Simulation summary

rev-vdW-DF2 run on Ir(CO) on the Si-terminated IrSi(011) surface (axes b < a < c) (remark: this method missed its lab check) finished: formation energy (against Ir(s), CH4(g), H2O(g) and H2(g)) = 1.47 eV
rev-vdW-DF2//r2SCAN+rVV10 run on bare Cu(111), butylphosphonic acid adsorbed, 1.48 nm² cell (remark: this method missed its lab check on desorption) finished: molecular adsorption energy (negative if bound) = -1.03 eV